Si₅Ge₇P₁₆ (P1) by DFT (r2SCAN) => calculated energy band gap 0.5 eV
AsI₃ (R-3) by PBEsol+D3 => calculated Eg (direct) 2.154 eV
Li₉Ge₄ (P6₃/mmc) by PET-MAD-S 1.6 (machine-learned potential) => single-crystal elastic constant C44 21.44 GPa
CdAlS₂Cl (P2/m), at 1.5 gigapascals by DFT (r2SCAN) => longest center-to-vertex distance in the S coordination polyhedron 2.513 Å, volume change -3.154 %